{"compound": "cubic Sn2Bi2O7", "system": "+2% biaxial strain in the (110) plane", "method": "DD-r2SCANH", "calculated smallest direct gap [eV]": 4.532}
{"compound": "Al6NiRh3", "space_group": "Amm2, #38", "system": "at 4 GPa", "method": "HSE06", "volume [Å³ per atom]": 13}
{"compound": "Mg2CaCs2Te4", "space_group": "C2/m, #12", "method": "PET-OMat-S (machine-learned potential)", "formation energy [eV per atom]": -1.2}
{"compound": "VCuIn2", "space_group": "P4/mmm", "method": "N12", "density of states within about 0.2 eV of the Fermi level [states/eV per atom]": 0.559, "mean Fermi velocity [10⁵ m/s]": 2.994, "shear modulus (Hill average) [GPa]": 48.35, "Young's modulus (Hill average) [GPa]": 126.5, "elastic constant C11 [GPa]": 171.1, "elastic constant C12 [GPa]": 64.98}
{"compound": "ZrHfPb2O6", "space_group": "Fm-3m, #225", "system": "on the lattice of Pb2HfTiO6", "method": "G0W0+BSE", "refractive index at 589 nm with excitons": 2.669}
{"compound": "Cd3BeSn2Se6", "space_group": "P3m1, #156", "method": "r²SCAN", "volume [Å³ per atom]": 29}
{"compound": "RhLaCd2", "space_group": "Cmcm, #63", "method": "PBEsol", "density of states within about 0.2 eV of the Fermi level [states/eV per atom]": 0.554}
{"compound": "Mo2TaZrS8", "space_group": "Pmm2, #25", "system": "-1% biaxial strain in the (010) plane", "method": "GFN1-xTB (tight binding)", "remark": "doubtful: it relaxed to a cell whose proportions differ from the given one's by over 8%", "volume [Å³ per atom]": 18}
{"compound": "AlTaK2O6", "space_group": "I4/mmm, #139", "method": "r²SCAN", "density of states within about 0.4 eV of the Fermi level [states/eV per atom]": 0.669}
{"compound": "Zn2Cd3S5", "space_group": "I-4m2, #119", "method": "r²SCAN", "volume [Å³ per atom]": 23}
{"compound": "AuSrGe3", "space_group": "I4mm, #107", "method": "BEEF-vdW", "density of states within about 0.2 eV of the Fermi level [states/eV per atom]": 0.312}
{"compound": "Hf2TaW6", "space_group": "C2/m", "method": "PET-OMat-S (machine-learned potential)", "shear modulus (Hill average) [GPa]": 72.67, "Young's modulus (Hill average) [GPa]": 196.2, "Poisson's ratio (Hill average)": 0.350, "longitudinal speed of sound in a polycrystal [km/s]": 4.245, "transverse speed of sound in a polycrystal [km/s]": 2.038, "elastic Debye temperature [K]": 263.7}